Relaxed structures from a DFT study of a Ga vacancy near the interface of Al2SiO5 on GaN(0001)

They can include metastable forms and reference structures, such as a clean host or a free molecule. Learned potentials proposed many of the starting structures, and made any amorphous part.

A periodic cell (Al30Ga74H4N75O76Si15, charge +2, net moment 1 μB), relaxed in HSE06:
274
Lattice="11.4785 0 0 -0.4415 11.47 0 0.5053 -0.5656 23.5528" pbc="T T T"
N 3.541 0.895 0.043
Ga 3.549 7.476 0.016
N 0.402 1.638 0.067
N 2.605 3.937 0.057
N 10.23 7.815 0.084
N 7.155 8.522 0.135
N 0.954 10.109 0.055
N 9.328 10.83 0.095
N 7.935 5.568 0.218
Ga 8.421 0.705 0.504
Ga 5.342 1.47 0.504
Ga 10.623 2.989 0.626
Ga 7.496 3.706 0.57
Ga 4.421 4.448 0.641
Ga 1.331 5.254 0.578
Ga 9.781 5.975 0.622
Ga 0.531 8.314 0.644
Ga 5.802 9.814 0.556
Ga 2.777 10.527 0.58
Ga 2.186 2.17 0.679
Ga 8.876 9.046 0.734
Ga -0.38 11.356 0.72
Ga 6.504 6.794 0.785
N 8.48 0.675 2.489
N 5.392 1.385 2.48
N 7.567 3.716 2.537
N 4.444 4.342 2.513
N 1.38 5.264 2.544
N 5.872 9.885 2.536
N 2.239 2.146 2.603
N 10.661 2.957 2.58
N 9.738 6.029 2.595
N 0.557 8.312 2.587
N 2.755 10.56 2.561
N -0.356 11.34 2.638
N 8.919 9.079 2.652
N 6.476 6.802 2.875
Ga 5.779 3.223 3.137
Ga 6.744 0.222 3.185
Ga 3.628 0.952 3.185
Ga 0.5 1.678 3.248
Ga 8.89 2.458 3.183
Ga 2.76 3.97 3.162
Ga 11.067 4.723 3.211
Ga 9.348 10.889 3.24
Ga 7.965 5.467 3.259
Ga 1.563 6.924 3.342
Ga 10.212 7.796 3.251
Ga 7.154 8.639 3.281
Ga 4.192 9.6 3.304
Ga 0.995 10.106 3.259
N 5.197 6.838 3.523
N 5.127 6.442 4.891
N 6.746 0.195 5.141
N 3.65 0.941 5.142
N 8.948 2.469 5.135
N 5.871 3.234 5.104
N 2.769 4.01 5.125
N 11.177 4.767 5.148
N 0.559 1.706 5.191
N 8.098 5.519 5.184
N 1.922 7.067 5.166
N 10.308 7.833 5.185
N 7.214 8.642 5.203
N 4.107 9.392 5.17
N 1.013 10.129 5.191
N 9.395 10.904 5.178
Ga 4.558 4.523 5.643
Ga 11.597 -0.068 5.845
Ga 8.513 0.703 5.812
Ga 5.411 1.472 5.779
Ga 2.334 2.225 5.803
Ga 10.708 2.98 5.797
Ga 7.623 3.728 5.787
Ga 1.464 5.244 5.814
Ga 9.866 6.036 5.801
Ga 6.834 6.841 5.8
Ga 3.708 7.594 5.75
Ga 8.984 9.129 5.832
Ga 5.888 9.902 5.848
Ga 0.581 8.37 5.858
Ga 2.758 10.658 5.853
N 4.545 4.565 7.623
N 5.409 1.484 7.717
N 10.727 2.993 7.736
N 7.634 3.744 7.724
N 1.466 5.292 7.734
N 9.87 6.053 7.728
N 6.742 6.818 7.716
N 3.691 7.575 7.683
N 11.6 -0.079 7.798
N 8.529 0.7 7.75
N 2.34 2.225 7.763
N 0.608 8.371 7.783
N 8.973 9.109 7.767
N 5.858 9.89 7.769
N 2.778 10.632 7.791
Ga 5.845 3.281 8.336
Ga 8.089 5.541 8.317
Ga 6.747 0.229 8.36
Ga 3.673 0.947 8.414
Ga 0.558 1.718 8.398
Ga 8.969 2.487 8.388
Ga 2.803 4.028 8.363
Ga 11.184 4.769 8.371
Ga 4.982 6.298 8.389
Ga 1.933 7.07 8.381
Ga 10.312 7.833 8.384
Ga 7.195 8.601 8.383
Ga 4.098 9.341 8.433
Ga 9.384 10.887 8.446
Ga 1.02 10.159 8.489
N 8.106 5.563 10.231
N 6.742 0.249 10.27
N 8.981 2.507 10.338
N 5.838 3.294 10.283
N 2.777 4.025 10.331
N 11.199 4.768 10.306
N 4.969 6.277 10.335
N 1.933 7.07 10.304
N 10.346 7.825 10.307
N 7.173 8.584 10.307
N 3.674 0.938 10.369
N 0.538 1.712 10.353
N 4.094 9.312 10.381
N 9.342 10.871 10.413
N 1.011 10.19 10.482
Ga 5.438 1.494 10.93
Ga 2.322 2.226 10.879
Ga 7.625 3.809 10.853
Ga 9.863 6.051 10.86
Ga 6.749 6.789 10.888
Ga 0.621 8.34 10.944
Ga 5.873 9.903 10.897
Ga 8.471 0.731 10.968
Ga 10.733 3.021 10.987
Ga 4.528 4.528 11.036
Ga 1.463 5.316 10.95
Ga 8.944 9.029 11.01
Ga 11.521 -0.043 11.051
Ga 3.668 7.531 11.11
Ga 2.844 10.62 11.116
H 9.047 8.624 12.484
O 6.032 10.37 12.602
O 2.28 2.086 12.739
O 7.602 3.837 12.699
O 9.812 5.672 12.691
O 6.858 6.398 12.664
O 1.02 8.231 12.741
O 8.386 1.098 12.828
O 5.5 1.841 12.787
O 1.191 5.48 12.842
O 11.128 0.393 12.894
O 11.147 3.173 12.881
O 4.182 4.181 12.896
O 3.59 7.062 12.879
O 3.312 10.557 12.889
Al 7.157 2.272 13.418
Al 0.656 1.792 13.518
Al 11.156 4.847 13.495
Al 8.219 5.436 13.506
Al 3.909 2.256 13.576
Al 2.175 6.654 13.78
Al 9.548 0.195 13.871
O 8.187 10.101 13.978
Si 6.502 10.087 14.077
Si 0.601 8.844 14.176
Al 6.379 7.057 14.259
Si 4.301 4.784 14.43
Si 2.896 10.852 14.399
O 10.539 8.885 14.455
O 1.381 10.22 14.479
O 8.153 7.044 14.587
O 5.978 8.663 14.593
O 3.52 0.955 14.705
O 5.561 5.639 14.837
Al 8.876 8.635 14.811
O 8.786 4.504 14.889
O 7.2 2.403 15.092
O 4.175 3.26 15.097
O 2.935 5.461 15.082
O 1.202 7.553 15.055
O 6.546 -0.287 15.159
O 0.842 1.732 15.18
O 11.193 5.3 15.261
O 9.761 0.765 15.449
O 3.598 10.317 15.841
Si 9.777 4.809 16.053
Al 0.111 6.806 16.392
O 8.62 9.211 16.386
Al 3.832 2.301 16.628
Si 6.771 2.434 16.585
Al 5.226 11.045 16.629
Al 1.144 1.007 16.654
O 5.43 1.475 16.828
Al 2.662 4.938 16.916
O 0.814 10.725 16.936
Al 9.511 1.23 17.027
O 10.068 3.487 16.971
O 9.701 6.179 16.963
O 1.575 3.531 17.064
O 6.602 3.868 17.246
O 2.791 1.053 17.326
O 11.211 8.237 17.317
O 1.46 6.196 17.378
Al 2.692 10.694 17.388
O 7.842 1.609 17.567
O 3.968 3.836 17.649
O 3.908 6.666 17.685
O 6.697 6.801 17.792
Si 8.167 9.666 17.805
O 6.554 10.091 17.751
O 11.264 1.425 17.94
Al 11.587 3.299 17.869
Si 0.431 9.493 17.938
O 9.398 -0.32 18.202
Al 8.43 6.752 18.217
O 2.055 9.093 18.152
O 4.256 10.803 18.205
Al 2.407 7.346 18.368
Si 5.294 6.896 18.538
Al 5.491 4.037 18.568
O 8.48 8.444 18.815
Al 5.482 10.084 19.213
O 11.264 10.189 19.214
Al 10.749 0.124 19.269
O 8.782 5.347 19.289
Al 7.494 1.707 19.409
O 11.258 4.097 19.401
O 4.961 8.297 19.369
O 9.087 2.571 19.562
O 6.134 2.778 19.637
O 5.309 5.551 19.55
Si 9.641 4.12 19.769
O 7.146 0.011 19.959
O 2.067 6.979 19.981
O 10.616 0.879 20.916
O 5.312 10.043 21.086
O 2.25 4.689 21.24
O 1.698 -0.386 21.332
O 1.338 2.534 21.303
Al 4.571 8.422 21.33
O 7.566 1.894 21.367
O 4.542 2.608 21.415
O 9.963 3.862 21.4
Al 5.624 5.8 21.441
Si 2.23 6.314 21.419
O 9.339 7.244 21.358
O 6.287 7.432 21.377
O 2.885 9.025 21.374
O 7.976 9.756 21.416
Al 9.345 2.136 21.541
Si 6.172 2.89 21.532
Al 0.365 4.19 21.465
O 6.666 4.428 21.504
O 0.314 6.055 21.46
O 0.184 8.636 21.482
Si 6.738 10.766 21.499
O 3.957 6.645 21.551
Al 0.76 0.966 21.769
Al 2.971 3.179 21.769
Al 7.863 8.047 21.77
Si 1.479 9.579 21.825
Si 10.831 7.308 21.883
H 4.003 0.332 22.577
H 9.837 10.187 22.631
H 8.334 5.061 22.755
N 7.14 -0.382 23.276
N 2.195 6.484 23.33
N 9.395 1.914 23.441
N 6.251 2.66 23.417
N 11.599 4.162 23.486
N 5.398 5.642 23.549
N 4.581 8.71 23.518

A periodic cell (Al30Ga74H4N75O76Si15, charge +2, net moment 1 μB), relaxed in HSE06:
274
Lattice="11.4785 0 0 -0.4415 11.47 0 0.5053 -0.5656 23.5528" pbc="T T T"
N 4.999 6.315 0.007
Ga 3.631 7.555 0.035
N 7.244 8.644 0.026
N 1.013 10.158 0.048
N 3.601 0.961 0.06
N 0.482 1.69 0.074
N 2.729 4.012 0.148
N 8.074 5.58 0.081
N 10.3 7.867 0.069
N 9.395 10.902 0.075
Ga 8.471 0.754 0.491
Ga 5.394 1.548 0.527
Ga 5.867 9.865 0.526
Ga 10.683 3.025 0.633
Ga 7.579 3.772 0.568
Ga 1.403 5.309 0.621
Ga 9.87 6.019 0.608
Ga 2.828 10.588 0.575
Ga 2.249 2.221 0.701
Ga 4.518 4.624 0.673
Ga 6.718 6.871 0.701
Ga 0.593 8.361 0.651
Ga 8.939 9.109 0.712
Ga -0.322 11.403 0.717
N 8.498 0.712 2.477
N 5.398 1.531 2.518
N 7.612 3.762 2.533
N 5.892 9.937 2.507
N 2.303 2.216 2.627
N 10.699 2.971 2.585
N 1.425 5.269 2.578
N 9.88 6.04 2.563
N 6.864 6.874 2.564
N 0.641 8.329 2.59
N 8.998 9.144 2.625
N 2.777 10.633 2.557
N -0.309 11.38 2.636
N 4.5 4.73 2.853
Ga 6.762 0.266 3.175
Ga 3.654 0.986 3.222
Ga 8.918 2.486 3.182
Ga 5.878 3.312 3.244
Ga 11.108 4.735 3.225
Ga 8.046 5.571 3.152
Ga 10.254 7.82 3.22
Ga 7.189 8.581 3.179
Ga 9.375 10.917 3.229
Ga 0.529 1.699 3.26
Ga 2.703 3.99 3.269
Ga 4.216 9.68 3.286
Ga 1.02 10.123 3.26
Ga 1.657 6.938 3.357
N 4.408 6.003 3.504
N 4.81 6.103 4.876
N 6.718 0.153 5.127
N 8.923 2.439 5.133
N 8.054 5.483 5.118
N 7.145 8.569 5.134
N 4.075 9.303 5.124
N 3.63 0.894 5.168
N 0.525 1.664 5.199
N 5.843 3.181 5.17
N 2.698 3.929 5.196
N 11.136 4.734 5.163
N 1.84 7.026 5.208
N 10.268 7.809 5.162
N 0.987 10.097 5.192
N 9.359 10.869 5.17
Ga 6.701 6.748 5.625
Ga 3.634 7.503 5.742
Ga 11.556 -0.113 5.847
Ga 8.485 0.669 5.806
Ga 5.396 1.409 5.806
Ga 2.284 2.15 5.85
Ga 10.678 2.948 5.804
Ga 7.61 3.711 5.787
Ga 4.476 4.386 5.8
Ga 9.807 6.017 5.777
Ga 8.918 9.075 5.79
Ga 5.861 9.838 5.806
Ga 1.403 5.209 5.852
Ga 0.525 8.339 5.859
Ga 2.734 10.595 5.852
N 6.655 6.751 7.605
N 8.486 0.659 7.745
N 5.371 1.427 7.738
N 10.686 2.949 7.743
N 7.593 3.701 7.725
N 4.485 4.474 7.72
N 9.815 6.015 7.711
N 3.643 7.52 7.677
N 8.916 9.061 7.734
N 5.811 9.841 7.732
N 11.555 -0.126 7.8
N 2.292 2.163 7.799
N 1.418 5.242 7.766
N 0.557 8.332 7.787
N 2.74 10.579 7.788
Ga 8.023 5.513 8.28
Ga 7.134 8.527 8.318
Ga 6.71 0.167 8.357
Ga 3.635 0.889 8.433
Ga 0.505 1.666 8.415
Ga 8.926 2.446 8.39
Ga 5.818 3.214 8.373
Ga 2.735 3.967 8.414
Ga 11.124 4.732 8.375
Ga 4.934 6.244 8.385
Ga 1.882 7.029 8.386
Ga 10.257 7.796 8.371
Ga 4.061 9.286 8.418
Ga 9.333 10.834 8.432
Ga 0.976 10.114 8.492
N 8.053 5.527 10.205
N 6.698 0.197 10.269
N 8.936 2.466 10.341
N 5.803 3.239 10.31
N 11.148 4.731 10.31
N 4.927 6.229 10.332
N 1.887 7.029 10.308
N 10.296 7.789 10.3
N 7.124 8.527 10.251
N 3.631 0.888 10.387
N 0.489 1.668 10.367
N 2.725 3.977 10.366
N 4.055 9.264 10.364
N 9.295 10.829 10.404
N 0.968 10.148 10.488
Ga 9.808 6.016 10.849
Ga 5.397 1.44 10.949
Ga 2.275 2.175 10.896
Ga 7.587 3.776 10.854
Ga 6.704 6.75 10.88
Ga 0.572 8.297 10.943
Ga 5.836 9.845 10.875
Ga 8.426 0.687 10.968
Ga 10.685 2.983 10.993
Ga 4.487 4.481 11.042
Ga 1.413 5.277 10.961
Ga 8.883 8.988 10.987
Ga 11.471 -0.087 11.057
Ga 3.628 7.488 11.101
Ga 2.807 10.564 11.119
H 8.945 8.612 12.47
O 6.034 10.276 12.585
O 7.567 3.817 12.701
O 9.774 5.654 12.687
O 6.833 6.393 12.664
O 0.977 8.179 12.743
O 8.334 1.065 12.829
O 5.456 1.804 12.802
O 2.229 2.067 12.751
O 11.078 0.365 12.901
O 11.098 3.148 12.885
O 4.152 4.141 12.909
O 1.159 5.447 12.851
O 3.561 7.032 12.872
O 3.302 10.458 12.884
Al 7.112 2.25 13.42
Al 0.607 1.768 13.521
Al 11.116 4.824 13.495
Al 8.184 5.418 13.508
Al 3.862 2.229 13.597
Al 2.142 6.638 13.773
Al 9.5 0.177 13.882
O 8.153 10.08 14.015
Si 6.466 10.057 14.081
Si 0.563 8.812 14.173
Al 6.348 7.039 14.265
Si 4.276 4.758 14.434
Si 2.87 10.8 14.382
O 10.502 8.846 14.456
O 1.343 10.189 14.455
O 8.119 7.023 14.602
O 5.951 8.642 14.636
O 3.463 0.899 14.664
O 5.551 5.599 14.828
Al 8.842 8.613 14.839
O 8.78 4.486 14.883
O 6.488 -0.283 15.124
O 7.149 2.414 15.091
O 4.109 3.243 15.126
O 2.934 5.479 15.086
O 1.175 7.536 15.063
O 0.782 1.726 15.188
O 11.191 5.274 15.265
O 9.711 0.77 15.451
O 3.571 10.292 15.838
Si 9.772 4.791 16.044
Al 0.106 6.789 16.411
O 8.636 9.192 16.422
Al 5.635 -0.387 16.612
Al 1.122 0.933 16.615
Si 6.729 2.463 16.585
Al 3.75 2.371 16.717
O 5.38 1.517 16.84
O 10.087 3.438 16.927
Al 2.706 4.99 16.917
O 0.8 10.671 16.907
Al 9.511 1.324 17.011
O 1.674 3.526 17.006
O 9.705 6.158 16.96
O 6.6 3.906 17.24
O 2.754 1.033 17.32
O 1.476 6.202 17.393
O 11.206 8.203 17.369
Al 2.682 10.679 17.383
O 7.827 1.662 17.563
O 3.986 3.897 17.707
O 3.932 6.702 17.679
Al 11.658 3.285 17.785
O 6.722 6.828 17.788
Si 8.175 9.706 17.822
O 6.565 10.145 17.75
O 11.295 1.428 17.913
Si 0.423 9.477 17.957
O 9.4 -0.276 18.207
Al 8.454 6.782 18.227
O 2.051 9.096 18.175
O 4.248 10.825 18.192
Al 2.426 7.359 18.379
Si 5.319 6.95 18.535
Al 5.526 4.108 18.584
O 8.47 8.479 18.846
Al 5.493 10.144 19.204
O 11.267 10.213 19.214
Al 10.764 0.159 19.259
O 11.316 4.118 19.283
O 8.837 5.37 19.294
Al 7.514 1.783 19.399
O 4.983 8.352 19.355
O 9.121 2.606 19.564
O 5.343 5.618 19.561
O 6.163 2.856 19.663
Si 9.735 4.147 19.726
O 7.132 0.116 19.956
O 2.137 6.985 19.996
O 10.682 0.936 20.906
O 5.357 10.102 21.075
O 1.751 -0.342 21.323
O 1.432 2.586 21.346
O 2.344 4.731 21.302
O 9.419 7.321 21.314
O 6.356 7.513 21.339
Al 4.627 8.482 21.326
O 7.605 1.977 21.408
O 10.093 3.883 21.354
Al 5.691 5.887 21.442
Si 2.309 6.358 21.448
O 2.94 9.073 21.359
O 8.032 9.885 21.359
Al 9.406 2.184 21.531
O 4.605 2.601 21.473
Si 6.215 2.957 21.546
Al 0.458 4.229 21.535
O 6.689 4.491 21.519
O 0.385 6.084 21.473
O 0.262 8.67 21.462
Si 6.767 10.857 21.484
O 4.026 6.711 21.57
Al 7.944 8.161 21.686
Al 0.824 1.013 21.767
Al 3.059 3.226 21.837
Si 1.538 9.625 21.817
Si 10.899 7.352 21.871
H 4.068 0.41 22.594
H 8.541 5.016 22.617
H 9.903 10.265 22.61
N 7.178 -0.299 23.268
N 9.461 1.961 23.432
N 2.276 6.53 23.358
N 6.293 2.764 23.512
N 11.697 4.192 23.5
N 4.635 8.787 23.5

A periodic cell (Al30Ga74H4N75O76Si15, charge +1, net moment 4 μB), relaxed in HSE06:
274
Lattice="11.4785 0 0 -0.4415 11.47 0 0.5053 -0.5656 23.5528" pbc="T T T"
N 8.089 5.536 0.044
N 7.263 8.589 0.001
N 1.034 10.135 0.049
N 3.608 0.932 0.06
N 0.491 1.667 0.067
N 2.71 3.966 0.097
N 10.315 7.837 0.065
N 9.413 10.866 0.076
Ga 8.497 0.726 0.492
Ga 5.412 1.475 0.509
Ga 7.584 3.718 0.533
N 4.963 6.29 0.456
Ga 9.889 5.999 0.626
Ga 6.777 6.838 0.649
Ga 3.595 7.602 0.572
Ga 5.909 9.84 0.569
Ga 2.839 10.584 0.633
Ga 2.259 2.195 0.714
Ga 10.707 3.001 0.653
Ga 4.498 4.452 0.659
Ga 1.448 5.303 0.65
Ga 0.607 8.336 0.679
Ga 8.957 9.079 0.713
Ga -0.304 11.38 0.721
N 8.497 0.686 2.477
N 5.428 1.428 2.492
N 7.627 3.726 2.511
N 6.975 6.87 2.548
N 3.451 7.743 2.49
N 5.877 9.883 2.531
N 2.296 2.19 2.635
N 10.709 2.975 2.596
N 4.467 4.256 2.56
N 1.436 5.294 2.598
N 9.847 6.029 2.576
N 0.559 8.334 2.606
N 8.964 9.108 2.63
N 2.777 10.637 2.58
N -0.323 11.373 2.636
Ga 6.749 0.184 3.182
Ga 3.665 0.942 3.217
Ga 8.937 2.456 3.181
Ga 5.901 3.197 3.208
Ga 11.155 4.758 3.228
Ga 8.081 5.476 3.219
Ga 10.272 7.815 3.24
Ga 7.175 8.63 3.244
Ga 4.124 9.375 3.215
Ga 9.376 10.898 3.227
Ga 0.538 1.69 3.262
Ga 2.715 3.995 3.254
Ga 1.868 7.045 3.273
Ga 1.023 10.113 3.251
N 6.738 0.174 5.14
N 8.938 2.458 5.135
N 5.862 3.213 5.148
N 3.645 0.936 5.171
N 0.546 1.69 5.204
N 2.738 3.983 5.188
N 11.157 4.755 5.17
N 8.071 5.509 5.159
N 1.867 7.061 5.2
N 10.272 7.827 5.184
N 7.174 8.604 5.177
N 4.089 9.365 5.162
N 1.001 10.12 5.195
N 9.379 10.889 5.172
N 4.962 6.287 5.348
Ga 11.584 -0.093 5.84
Ga 8.498 0.686 5.804
Ga 5.41 1.439 5.797
Ga 2.313 2.198 5.83
Ga 10.698 2.972 5.798
Ga 7.618 3.726 5.794
Ga 4.516 4.465 5.772
Ga 1.436 5.272 5.824
Ga 9.837 6.034 5.792
Ga 6.762 6.808 5.768
Ga 3.626 7.598 5.803
Ga 0.555 8.346 5.84
Ga 8.942 9.105 5.812
Ga 5.845 9.868 5.819
Ga 2.763 10.626 5.835
N 8.499 0.685 7.75
N 5.389 1.454 7.738
N 10.7 2.974 7.744
N 7.609 3.729 7.735
N 4.506 4.501 7.729
N 9.836 6.038 7.729
N 6.717 6.801 7.726
N 11.57 -0.098 7.8
N 2.306 2.199 7.79
N 1.436 5.277 7.76
N 3.641 7.572 7.752
N 0.566 8.359 7.787
N 8.934 9.094 7.76
N 5.831 9.868 7.763
N 2.75 10.615 7.795
Ga 8.057 5.531 8.316
Ga 6.723 0.193 8.365
Ga 3.644 0.922 8.417
Ga 0.524 1.693 8.4
Ga 8.941 2.469 8.385
Ga 5.828 3.241 8.367
Ga 2.752 4.001 8.394
Ga 11.152 4.756 8.365
Ga 4.947 6.281 8.388
Ga 1.886 7.063 8.399
Ga 10.275 7.824 8.376
Ga 7.16 8.582 8.379
Ga 4.073 9.332 8.443
Ga 9.352 10.868 8.431
Ga 0.99 10.136 8.481
N 8.068 5.544 10.238
N 6.711 0.223 10.287
N 8.946 2.488 10.341
N 5.812 3.262 10.308
N 11.16 4.752 10.309
N 4.933 6.261 10.348
N 1.886 7.06 10.328
N 10.303 7.81 10.31
N 7.141 8.57 10.319
N 3.637 0.92 10.38
N 0.5 1.689 10.361
N 2.732 4.003 10.355
N 4.067 9.304 10.394
N 9.305 10.86 10.401
N 0.972 10.168 10.493
Ga 5.401 1.467 10.942
Ga 2.282 2.205 10.883
Ga 7.593 3.79 10.854
Ga 1.426 5.301 10.947
Ga 9.824 6.036 10.852
Ga 6.711 6.775 10.885
Ga 5.841 9.885 10.924
Ga 11.477 -0.066 11.048
Ga 8.441 0.715 10.97
Ga 10.696 3.003 10.973
Ga 4.494 4.507 11.021
Ga 0.574 8.323 10.959
Ga 8.911 9.023 11.009
Ga 3.633 7.521 11.105
Ga 2.806 10.601 11.107
H 9.057 8.708 12.501
O 5.97 10.337 12.643
O 2.223 2.078 12.746
O 7.557 3.821 12.7
O 9.775 5.661 12.693
O 6.823 6.397 12.671
O 8.336 1.075 12.839
O 5.447 1.819 12.802
O 1.156 5.47 12.835
O 0.923 8.189 12.784
O 11.059 0.368 12.896
O 11.098 3.153 12.876
O 4.145 4.162 12.879
O 3.532 7.086 12.881
O 3.259 10.522 12.885
Al 7.106 2.258 13.415
Al 0.596 1.765 13.498
Al 11.13 4.828 13.465
Al 8.175 5.43 13.489
Al 3.855 2.252 13.583
Al 2.101 6.687 13.761
Al 9.484 0.171 13.897
O 8.108 10.083 14.036
Si 6.425 10.06 14.124
Si 0.514 8.835 14.213
Al 6.342 7.036 14.273
Si 4.237 4.783 14.399
O 1.299 10.226 14.445
Si 2.825 10.84 14.379
O 10.463 8.912 14.533
O 8.116 7.039 14.595
O 5.916 8.63 14.641
O 3.442 0.939 14.686
O 5.506 5.618 14.826
O 8.695 4.483 14.873
Al 8.801 8.634 14.88
O 2.887 5.498 15.031
O 7.124 2.329 15.094
O 4.071 3.274 15.1
O 1.115 7.547 15.097
O 6.461 -0.323 15.216
O 0.739 1.656 15.167
O 11.166 5.226 15.239
O 9.694 0.704 15.493
O 3.503 10.292 15.824
Si 9.739 4.733 15.993
Al 11.541 6.737 16.44
O 8.525 9.173 16.468
Al 5.519 -0.335 16.641
Al 0.982 0.76 16.555
Al 3.524 2.355 16.644
Si 6.646 2.403 16.572
O 5.258 1.513 16.832
O 10.065 3.337 16.798
O 1.721 3.467 16.833
Al 2.708 5 16.858
O 9.691 6.09 16.927
O 0.7 10.52 16.883
Al 9.44 1.332 17.029
O 6.526 3.869 17.172
O 2.617 0.937 17.275
O 1.441 6.149 17.401
Al 2.578 10.607 17.362
O 3.863 6.565 17.47
O 11.114 8.101 17.46
O 7.741 1.645 17.591
Al 11.679 3.213 17.607
O 6.746 6.799 17.552
O 3.894 3.83 17.7
O 11.272 1.374 17.865
Si 8.122 9.69 17.89
O 6.529 10.179 17.903
Si 0.352 9.383 18.005
O 9.371 -0.307 18.229
Al 8.446 6.743 18.163
Si 5.305 6.871 18.214
O 1.994 9.013 18.177
O 4.142 10.762 18.186
Al 2.44 7.286 18.385
Al 5.44 3.996 18.495
O 8.409 8.409 18.864
O 11.332 4.164 19.015
O 4.882 8.176 19.077
Al 5.297 9.867 19.12
O 11.232 10.191 19.233
Al 10.732 0.151 19.264
O 8.822 5.334 19.263
O 5.36 5.592 19.301
O 9.231 2.597 19.422
Al 7.566 1.928 19.462
Si 9.827 4.143 19.608
O 6.134 2.921 19.68
O 2.225 6.929 20.016
O 7.426 0.371 20.266
O 10.701 0.941 20.899
O 5.476 10.008 20.921
Al 5.587 6.019 20.998
O 10.241 3.877 21.232
O 1.748 -0.364 21.317
O 1.442 2.58 21.331
O 2.418 4.711 21.323
O 9.472 7.248 21.3
O 6.385 7.526 21.258
O 2.993 9.114 21.35
O 7.732 2.516 21.365
O 8.12 9.802 21.358
Al 9.473 2.229 21.516
O 4.592 2.412 21.459
O 0.448 6.057 21.488
Si 2.42 6.343 21.5
O 0.314 8.63 21.453
Si 6.868 10.786 21.466
Si 6.142 3.001 21.585
Al 0.539 4.232 21.62
O 4.095 6.718 21.592
Al 7.997 8.095 21.647
Al 4.635 8.509 21.632
O 6.139 4.613 21.724
Al 0.838 1.003 21.761
Al 3.091 3.167 21.81
Si 1.567 9.613 21.829
Si 10.95 7.311 21.871
H 4.067 0.397 22.595
H 8.604 4.997 22.579
H 9.912 10.227 22.612
N 7.216 -0.361 23.244
N 9.491 1.936 23.414
N 2.338 6.531 23.379
N 6.309 2.683 23.454
N 11.718 4.178 23.533
N 4.674 8.781 23.513
